At the Boltzmann equation in r2SCAN level, La2SnO (Cmcm) (temperature: 300) (remark: without scattering by electrons; metallic, and in good metals electrons carry most of the heat; the lattice part leaves out scattering by electrons, so may be too high) shows a directionally averaged lattice contribution to the thermal conductivity at 300 K (DFT, r2SCAN) of 3.22 W/(m K), a lattice thermal conductivity along the least conductive direction at 300 K (BTE, r2SCAN) of 2.63 W/(m K) and a max-to-min anisotropy ratio of the phonon thermal conductivity at 300 K from r²SCAN BTE calculations of 1.47. At the Boltzmann equation in r2SCAN level, chalcopyrite ZnSiN2 (temperature: 300) shows a directionally averaged lattice contribution to the thermal conductivity at 300 K (DFT, r2SCAN) of 54.1 W/(m K), a lattice thermal conductivity along the least conductive direction at 300 K (BTE, r2SCAN) of 52.26 W/(m K), a max-to-min anisotropy ratio of the phonon thermal conductivity at 300 K from r²SCAN BTE calculations of 1.11, a mean ratio of phonon line width to phonon frequency at 300 K (DFT-BTE, r2SCAN) of 0.71 % and a r2SCAN BTE coherent share of κ_lat at 300 K of 0.34 %. According to Boltzmann equation in r2SCAN, Co4MnS8 (F-43m) (temperature: 300) (remark: without scattering by electrons or spins; metallic, and in good metals electrons carry most of the heat; the lattice part leaves out scattering by electrons, so may be too high) has a directionally averaged lattice contribution to the thermal conductivity at 300 K (DFT, r2SCAN) of 13.56 W/(m K), a lattice thermal conductivity along the least conductive direction at 300 K (BTE, r2SCAN) of 13.56 W/(m K) and a max-to-min anisotropy ratio of the phonon thermal conductivity at 300 K from r²SCAN BTE calculations of 1.00. According to Boltzmann equation in r2SCAN, stannite Cu2CdGeS4 (temperature: 300) has a directionally averaged lattice contribution to the thermal conductivity at 300 K (DFT, r2SCAN) of 5.07 W/(m K), a lattice thermal conductivity along the least conductive direction at 300 K (BTE, r2SCAN) of 4.37 W/(m K), a max-to-min anisotropy ratio of the phonon thermal conductivity at 300 K from r²SCAN BTE calculations of 1.24, a mean ratio of phonon line width to phonon frequency at 300 K (DFT-BTE, r2SCAN) of 2.53 % and a r2SCAN BTE coherent share of κ_lat at 300 K of 2.46 %. At the Boltzmann equation in r2SCAN level, rock-salt BaTe (temperature: 300) shows a directionally averaged lattice contribution to the thermal conductivity at 300 K (DFT, r2SCAN) of 8.32 W/(m K), a lattice thermal conductivity along the least conductive direction at 300 K (BTE, r2SCAN) of 8.32 W/(m K), a max-to-min anisotropy ratio of the phonon thermal conductivity at 300 K from r²SCAN BTE calculations of 1.00, a mean ratio of phonon line width to phonon frequency at 300 K (DFT-BTE, r2SCAN) of 1.00 % and a r2SCAN BTE coherent share of κ_lat at 300 K of 1.00 %. According to Boltzmann equation in r2SCAN, ordered CdSe0.5S0.5 (R3m) (temperature: 300) has a directionally averaged lattice contribution to the thermal conductivity at 300 K (DFT, r2SCAN) of 7.66 W/(m K), a lattice thermal conductivity along the least conductive direction at 300 K (BTE, r2SCAN) of 7.64 W/(m K), a max-to-min anisotropy ratio of the phonon thermal conductivity at 300 K from r²SCAN BTE calculations of 1.00, a mean ratio of phonon line width to phonon frequency at 300 K (DFT-BTE, r2SCAN) of 2.05 % and a r2SCAN BTE coherent share of κ_lat at 300 K of 1.01 %. According to Boltzmann equation in r2SCAN, BeAl2S4 (I-4) (temperature: 300) has a directionally averaged lattice contribution to the thermal conductivity at 300 K (DFT, r2SCAN) of 23.86 W/(m K), a lattice thermal conductivity along the least conductive direction at 300 K (BTE, r2SCAN) of 22.45 W/(m K), a max-to-min anisotropy ratio of the phonon thermal conductivity at 300 K from r²SCAN BTE calculations of 1.19, a r2SCAN average phonon linewidth-to-frequency ratio at 300 K of 0.5 % and a r2SCAN BTE coherent share of κ_lat at 300 K of 0.27 %. At the Boltzmann equation in r2SCAN level, Sn3Te4 (Cmmm) (temperature: 300) (remark: without scattering by electrons; metallic, and in good metals electrons carry most of the heat; the lattice part leaves out scattering by electrons, so may be too high) shows a directionally averaged lattice contribution to the thermal conductivity at 300 K (DFT, r2SCAN) of 1.11 W/(m K), a lattice thermal conductivity along the least conductive direction at 300 K (BTE, r2SCAN) of 0.90 W/(m K) and a max-to-min anisotropy ratio of the phonon thermal conductivity at 300 K from r²SCAN BTE calculations of 1.52. At the Boltzmann equation in r2SCAN level, ordered Mg0.5Hg0.5Te (I-42d) (temperature: 300) shows a directionally averaged lattice contribution to the thermal conductivity at 300 K (DFT, r2SCAN) of 0.804 W/(m K), a lattice thermal conductivity along the least conductive direction at 300 K (BTE, r2SCAN) of 0.80 W/(m K), a max-to-min anisotropy ratio of the phonon thermal conductivity at 300 K from r²SCAN BTE calculations of 1.03, a mean ratio of phonon line width to phonon frequency at 300 K (DFT-BTE, r2SCAN) of 4.44 % and a r2SCAN BTE coherent share of κ_lat at 300 K of 10.28 %. At the Boltzmann equation in r2SCAN level, BaGeTeO6 (P312) (temperature: 300) shows a directionally averaged lattice contribution to the thermal conductivity at 300 K (DFT, r2SCAN) of 8.29 W/(m K), a lattice thermal conductivity along the least conductive direction at 300 K (BTE, r2SCAN) of 4.65 W/(m K), a max-to-min anisotropy ratio of the phonon thermal conductivity at 300 K from r²SCAN BTE calculations of 2.18, a mean ratio of phonon line width to phonon frequency at 300 K (DFT-BTE, r2SCAN) of 1.11 % and a r2SCAN BTE coherent share of κ_lat at 300 K of 2.16 %. At the Boltzmann equation in r2SCAN level, In5As3S3 (Cm) (temperature: 300) shows a directionally averaged lattice contribution to the thermal conductivity at 300 K (DFT, r2SCAN) of 6.9 W/(m K), a lattice thermal conductivity along the least conductive direction at 300 K (BTE, r2SCAN) of 6.04 W/(m K), a max-to-min anisotropy ratio of the phonon thermal conductivity at 300 K from r²SCAN BTE calculations of 1.24, a mean ratio of phonon line width to phonon frequency at 300 K (DFT-BTE, r2SCAN) of 1.26 % and a r2SCAN BTE coherent share of κ_lat at 300 K of 1.10 %. At the Boltzmann equation in r2SCAN level, Li2GeO3 (C2/c) (temperature: 300) shows a directionally averaged lattice contribution to the thermal conductivity at 300 K (DFT, r2SCAN) of 6.41 W/(m K), a lattice thermal conductivity along the least conductive direction at 300 K (BTE, r2SCAN) of 4.53 W/(m K), a max-to-min anisotropy ratio of the phonon thermal conductivity at 300 K from r²SCAN BTE calculations of 1.70, a mean ratio of phonon line width to phonon frequency at 300 K (DFT-BTE, r2SCAN) of 3.19 % and a r2SCAN BTE coherent share of κ_lat at 300 K of 11.90 %.